DFT results

r2SCAN run on ZrPt4Hg2Au2 (space group No. 44) finished: Hg–neighbour distance averaged over the 12 closest atoms = 2.922 Å
r2SCAN run on Pd2Au5Hg2 (space group C2/m) finished: Hg–neighbour distance averaged over the 12 closest atoms = 2.946 Å